Crystal; System; Functional; Remark; Result
amorphous HfO2 with 6.7×10¹⁴ OH/cm²; "reaction Ru(tmm)(CO)3 → Ru(tmm)(CO)2* + CO (Ru(tmm)(CO)3 = tricarbonyl(trimethylenemethane)ruthenium) at a full inhibitor layer of bis(dimethylamino)dimethylsilane (bound by SiMe2(NMe2)2 + H* → SiC4H12N* + C2H7N; 1.7 per nm²), 1.19 nm² periodic slab, gas held at 10 Pa"; transition-state theory on optB88-vdW//r2SCAN+rVV10; "not checked against measurements; one patch of a glass that a learned potential made; with estimated vibrations"; "common logarithm of the net per-site reaction rate in s⁻¹ at 150 °C, competition from other reactions ignored -16.4; common logarithm of the net per-site reaction rate in s⁻¹ at 250 °C, competition from other reactions ignored -13.4; common logarithm of the net per-site reaction rate in s⁻¹ at 350 °C, competition from other reactions ignored -11.3"
amorphous SiO2 with 4.1 OH per nm²; "reaction O-H* + RuO4 → O-RuO3(OH)* at a full inhibitor layer of acetic acid (bound by AcOH + OH* → C2H3O2* + H2O; 3.4 per nm²), less one molecule per cell,, 1.45 nm² cell, gas at 10 Pa"; transition-state theory on rev-vdW-DF2//r2SCAN+rVV10; "not checked against measurements; one patch of a glass that a learned potential made; the product can fall back, so it assumes a further step that takes 1 s; the slab has a lower form; with estimated vibrations"; "common logarithm of the net per-site reaction rate in s⁻¹ at 150 °C, competition from other reactions ignored -21.2; common logarithm of the net per-site reaction rate in s⁻¹ at 250 °C, competition from other reactions ignored -19.4; common logarithm of the net per-site reaction rate in s⁻¹ at 350 °C, competition from other reactions ignored -18.2"
amorphous Ta2O5 with 4.7×10¹⁴ OH/cm²; reaction SiMe2(NMe2)2 → SiMe2(NMe2)* + NMe2* (SiMe2(NMe2)2 = bis(dimethylamino)dimethylsilane), 1.27 nm² periodic slab, gas held at 10 Pa; transition-state theory on optB88-vdW//r2SCAN+rVV10; "r2SCAN+rVV10 missed its lab check on sticking probabilities; one patch of a glass that a learned potential made; the product can fall back, so it assumes a further step that takes 1 s; the slab has a lower form; with estimated vibrations"; "common logarithm of the net per-site reaction rate in s⁻¹ at 150 °C, competition from other reactions ignored 1.0; common logarithm of the net per-site reaction rate in s⁻¹ at 250 °C, competition from other reactions ignored 0.2; common logarithm of the net per-site reaction rate in s⁻¹ at 350 °C, competition from other reactions ignored -2.2; common logarithm of the net per-site reaction rate in s⁻¹ at 450 °C, competition from other reactions ignored -3.9"
bare Ru(0001) slab; "reaction Ti(NMe2)4 → Ti(NMe2)3* + NMe2* (Ti(NMe2)4 = tetrakis(dimethylamido)titanium) at a full inhibitor layer of acetic acid (bound by AcOH → C2H3O2* + ½ H2; 7.6 per nm²), 1.57 nm² periodic slab, gas held at 10 Pa"; transition-state theory on r2SCAN+rVV10; "not checked against measurements; from a constrained structure, not a true saddle; the final products' energy is unknown; the inhibitors move aside, over an unknown barrier; with estimated vibrations"; "common logarithm of the net per-site reaction rate in s⁻¹ at 150 °C, competition from other reactions ignored -75.6; common logarithm of the net per-site reaction rate in s⁻¹ at 250 °C, competition from other reactions ignored -62.5; common logarithm of the net per-site reaction rate in s⁻¹ at 350 °C, competition from other reactions ignored -53.5"
a-Si3N4 with an areal density of 4.3 per nm² for NH2 and 4.3 per nm² for NH; "reaction Mo(CO)6 → MoC6O6(NH2)* (in which the surface's Si-N bond parts, with what it took from the surface in brackets) at a full inhibitor layer of pivalic acid (bound by tBuCOOH + NH2* → C5H9O2* + NH3; 3.4 per nm²), less one molecule per cell,, 1.16 nm² periodic slab, gas held at 10 Pa"; transition-state theory on ωB97M-V//r2SCAN+rVV10; "not checked against measurements; its edge-sharing tetrahedra may be unusually reactive; one patch of a glass that a learned potential made; the product can fall back, so it assumes a further step that takes 1 s; the slab has a lower form; with estimated vibrations"; "common logarithm of the net per-site reaction rate in s⁻¹ at 150 °C, competition from other reactions ignored -23.8; common logarithm of the net per-site reaction rate in s⁻¹ at 250 °C, competition from other reactions ignored -19.9; common logarithm of the net per-site reaction rate in s⁻¹ at 350 °C, competition from other reactions ignored -18.8"
bare Mo(110) slab; "reaction MoO2Cl2 → MoO2Cl* + Cl* at a full inhibitor layer of butylamine (bound by BuNH2 → C4H10N* + ½ H2; 5.9 per nm²), less one molecule per cell,, 1.54 nm² periodic slab, gas held at 10 Pa"; transition-state theory on optB88-vdW//r2SCAN+rVV10; "not checked against measurements; from a constrained structure, not a true saddle; the adsorbed precursor is ionized, so this holds only at about one per cell; the inhibitors move aside, over an unknown barrier; the rate leaves out the wait in a deeper state, so may be far too fast; the top may be a constrained point on the way into the layer; with estimated vibrations"; "common logarithm of the net per-site reaction rate in s⁻¹ at 250 °C, competition from other reactions ignored -4.8; common logarithm of the net per-site reaction rate in s⁻¹ at 400 °C, competition from other reactions ignored -3.9; common logarithm of the net per-site reaction rate in s⁻¹ at 550 °C, competition from other reactions ignored -3.2"
W native oxide, modeled as a-WO3 with 4.1 OH/nm²; reaction Ru(cymene)(chd) → Ru(cymene)* + chd (Ru(cymene)(chd) = (1,3-cyclohexadiene)(p-cymene)ruthenium), 1.46 nm² periodic slab, gas held at 10 Pa; transition-state theory on HSE06-D3(BJ)//r2SCAN+rVV10; "r2SCAN+rVV10 missed its lab check on sticking probabilities; a lower path may exist; an electron probably moves on adsorption; an upper limit; from a constrained structure, not a true saddle; its electronic state is in doubt; one patch of a glass that a learned potential made; the adsorbed molecule is an ion; with estimated vibrations"; "common logarithm of the net per-site reaction rate in s⁻¹ at 150 °C, competition from other reactions ignored -12.2; common logarithm of the net per-site reaction rate in s⁻¹ at 250 °C, competition from other reactions ignored -10.1; common logarithm of the net per-site reaction rate in s⁻¹ at 350 °C, competition from other reactions ignored -8.7; common logarithm of the net per-site reaction rate in s⁻¹ at 450 °C, competition from other reactions ignored -7.6"
NH2/NH3-terminated AlN(0001), with NH2 on 3/4 and NH3 on 1/4 of the topmost Al atoms; reaction NH2* + butanal → N=C4H8* + H2O, 1.00 nm² periodic slab, gas held at 10 Pa; transition-state theory on optB88-vdW//r2SCAN+rVV10; "r2SCAN+rVV10 missed its lab check on sticking probabilities; a higher saddle may lie on the way; a lower path may exist; a lower, reacted state exists; other bonds change too; the polar slab has an unscreened field; with estimated vibrations"; "common logarithm of the net per-site reaction rate in s⁻¹ at 150 °C, competition from other reactions ignored -20.6; common logarithm of the net per-site reaction rate in s⁻¹ at 250 °C, competition from other reactions ignored -17.0; common logarithm of the net per-site reaction rate in s⁻¹ at 350 °C, competition from other reactions ignored -14.5; common logarithm of the net per-site reaction rate in s⁻¹ at 450 °C, competition from other reactions ignored -12.7"
hydroxylated ZrO2(-111) in the monoclinic phase, with 4.5 bridging OH/nm²; "reaction O-H* + Zr(NMe2)4 → O-Zr(NMe2)3* + HNMe2 (Zr(NMe2)4 = tetrakis(dimethylamido)zirconium) at a full inhibitor layer of bis(dimethylamino)dimethylsilane (bound by SiMe2(NMe2)2 + H* → SiC4H12N* + C2H7N; 2.3 per nm²), less one molecule per cell,, 1.33 nm² periodic slab, gas held at 10 Pa"; transition-state theory on ωB97M-V//r2SCAN+rVV10; "not checked against measurements; with estimated vibrations"; "common logarithm of the net per-site reaction rate in s⁻¹ at 150 °C, competition from other reactions ignored 4.2; common logarithm of the net per-site reaction rate in s⁻¹ at 250 °C, competition from other reactions ignored 4.1; common logarithm of the net per-site reaction rate in s⁻¹ at 350 °C, competition from other reactions ignored 4.1"
amorphous Al2O3 with 7.2×10¹⁴ OH/cm²; "reaction O-H* + HfCl4 → O-HfCl3* + HCl at a full inhibitor layer of aniline (bound by aniline + OH* → C6H6N* + H2O; 4.5 per nm²), 1.11 nm² periodic slab, gas held at 10 Pa"; transition-state theory on rev-vdW-DF2//r2SCAN+rVV10; "not checked against measurements; from a constrained structure, not a true saddle; one patch of a glass that a learned potential made; other bonds change too; the final products' energy is unknown; the slab has a lower form; with estimated vibrations"; "common logarithm of the net per-site reaction rate in s⁻¹ at 150 °C, competition from other reactions ignored -57.7; common logarithm of the net per-site reaction rate in s⁻¹ at 250 °C, competition from other reactions ignored -46.7; common logarithm of the net per-site reaction rate in s⁻¹ at 350 °C, competition from other reactions ignored -39.2"
bare W(110) slab; "reaction [C4H10O3P]H* + HfI4 → [C4H10O3P]HfI3* + HI at a full inhibitor layer of butylphosphonic acid (bound by BuPO3H2 → PC4H10O3* + ½ H2; 5.4 per nm²), 1.48 nm² periodic slab, gas held at 10 Pa"; transition-state theory on optB88-vdW//r2SCAN+rVV10; "not checked against measurements; from a constrained structure, not a true saddle; the final products' energy is unknown; with estimated vibrations"; "common logarithm of the net per-site reaction rate in s⁻¹ at 150 °C, competition from other reactions ignored -46.1; common logarithm of the net per-site reaction rate in s⁻¹ at 250 °C, competition from other reactions ignored -37.7; common logarithm of the net per-site reaction rate in s⁻¹ at 350 °C, competition from other reactions ignored -31.9"
amorphous TiO2 with 4.1 OH per nm²; "reaction O-[C5H13O2Si]* + Hf(NMe2)4 → O-Hf(NMe2)3* + [C5H13O2Si]NMe2* (Hf(NMe2)4 = tetrakis(dimethylamido)hafnium) at a full inhibitor layer of trimethoxy(propyl)silane (bound by Si(nPr)(OMe)3 + H* → SiC5H13O2* + CH4O; 2.0 per nm²), less one molecule per cell,, 1.46 nm² cell, gas at 10 Pa"; transition-state theory on optB88-vdW//r2SCAN+rVV10; "not checked against measurements; an unconfirmed saddle; one patch of a glass that a learned potential made; other bonds change too; the product can fall back, so it assumes a further step that takes 1 s; with estimated vibrations"; "common logarithm of the net per-site reaction rate in s⁻¹ at 150 °C, competition from other reactions ignored -9.5; common logarithm of the net per-site reaction rate in s⁻¹ at 250 °C, competition from other reactions ignored -11.0; common logarithm of the net per-site reaction rate in s⁻¹ at 350 °C, competition from other reactions ignored -12.3"
bare Cu(111) slab; "reaction Mo(NMe2)4 → C8H23MoN4* + H* (by C-H scission; Mo(NMe2)4 = tetrakis(dimethylamido)molybdenum), 0.88 nm² periodic slab, gas held at 10 Pa"; transition-state theory on rev-vdW-DF2//r2SCAN+rVV10; "this method missed its lab check on sticking probabilities; assumes that the H is carried off; crowded by its periodic images; with estimated vibrations"; "common logarithm of the net per-site reaction rate in s⁻¹ at 150 °C, competition from other reactions ignored 2.6; common logarithm of the net per-site reaction rate in s⁻¹ at 250 °C, competition from other reactions ignored 1.3; common logarithm of the net per-site reaction rate in s⁻¹ at 350 °C, competition from other reactions ignored 0.5; common logarithm of the net per-site reaction rate in s⁻¹ at 450 °C, competition from other reactions ignored 0.0"
clean TiN(100); "reaction RuCp2 → C10H9Ru* + H* (by C-H scission, with the H going to the surface's N; RuCp2 = bis(cyclopentadienyl)ruthenium) at a full inhibitor layer of acetylacetone (enol) (bound by Hacac → C5H7O2* + ½ H2; 3.4 per nm²), 1.78 nm² periodic slab, gas held at 10 Pa"; transition-state theory on rev-vdW-DF2//r2SCAN+rVV10; "not checked against measurements; from a constrained structure, not a true saddle; the final products' energy is unknown; with estimated vibrations"; "common logarithm of the net per-site reaction rate in s⁻¹ at 150 °C, competition from other reactions ignored -60.7; common logarithm of the net per-site reaction rate in s⁻¹ at 250 °C, competition from other reactions ignored -49.0; common logarithm of the net per-site reaction rate in s⁻¹ at 350 °C, competition from other reactions ignored -41.1"
Cu2O(100) slab with 5.6 bridge-bonded OH per nm² (native Cu oxide model); "reaction [C6H6N]* + MoCl5 → Cl* + [C6H6N]MoCl4 at a full inhibitor layer of aniline (bound by aniline + OH* → C6H6N* + H2O; 4.2 per nm²), 1.43 nm² periodic slab, gas held at 10 Pa"; transition-state theory on optB88-vdW//r2SCAN+rVV10; "not checked against measurements; a surface atom is drawn up, over an unknown barrier; from a constrained structure, not a true saddle; in the adsorbed product the ligand only bridges to the surface; its electronic state is in doubt; other bonds change too; the adsorbed precursor is ionized, so this holds only at about one per cell; with estimated vibrations"; "common logarithm of the net per-site reaction rate in s⁻¹ at 250 °C, competition from other reactions ignored -13.5; common logarithm of the net per-site reaction rate in s⁻¹ at 400 °C, competition from other reactions ignored -10.5; common logarithm of the net per-site reaction rate in s⁻¹ at 550 °C, competition from other reactions ignored -8.5"
OH-functionalized 4H-SiC(0001) with one group on each top-layer Si atom; reaction Mo(CO)6 → Mo(CO)5* + CO, 0.98 nm² periodic slab, gas held at 10 Pa; transition-state theory on HSE06-D3(BJ)//r2SCAN+rVV10; "r2SCAN+rVV10 missed its lab check on sticking probabilities; on the hexagonally stacked one of this polytype's two terraces"; "common logarithm of the net per-site reaction rate in s⁻¹ at 150 °C, competition from other reactions ignored -12.2; common logarithm of the net per-site reaction rate in s⁻¹ at 250 °C, competition from other reactions ignored -9.7; common logarithm of the net per-site reaction rate in s⁻¹ at 350 °C, competition from other reactions ignored -8.1; common logarithm of the net per-site reaction rate in s⁻¹ at 450 °C, competition from other reactions ignored -6.9"
a-MoO3 surface (4.1 OH nm⁻²) representing the native oxide of molybdenum; "reaction [C2H3O2]* + Ru(tmm)(CO)3 → [C2H3O2]Ru(tmm)(CO)2* + CO (Ru(tmm)(CO)3 = tricarbonyl(trimethylenemethane)ruthenium) at a full inhibitor layer of acetic acid (bound by AcOH + OH* → C2H3O2* + H2O; 4.1 per nm²), less one molecule per cell,, 1.46 nm² periodic slab, gas held at 10 Pa"; transition-state theory on rev-vdW-DF2//r2SCAN+rVV10; "not checked against measurements; a structure isn't fully relaxed; an unconfirmed saddle; one patch of a glass that a learned potential made; the reference layer relaxed to a lower form; with estimated vibrations"; "common logarithm of the net per-site reaction rate in s⁻¹ at 150 °C, competition from other reactions ignored -17.0; common logarithm of the net per-site reaction rate in s⁻¹ at 250 °C, competition from other reactions ignored -13.9; common logarithm of the net per-site reaction rate in s⁻¹ at 350 °C, competition from other reactions ignored -11.7"
bare Pt(111); "reaction Hf(NMe2)4 → Hf(NMe2)3* + NMe2* (Hf(NMe2)4 = tetrakis(dimethylamido)hafnium) at a full inhibitor layer of 3-hexyne (bound by hexyne → C6H9* + ½ H2; 3.0 per nm²), less one molecule per cell,, 1.67 nm² cell, gas at 10 Pa"; transition-state theory on r2SCAN+rVV10; "not checked against measurements; an unconfirmed saddle; the product can fall back, so it assumes a further step that takes 1 s; with estimated vibrations"; "common logarithm of the net per-site reaction rate in s⁻¹ at 150 °C, competition from other reactions ignored -22.8; common logarithm of the net per-site reaction rate in s⁻¹ at 250 °C, competition from other reactions ignored -22.0; common logarithm of the net per-site reaction rate in s⁻¹ at 350 °C, competition from other reactions ignored -21.4"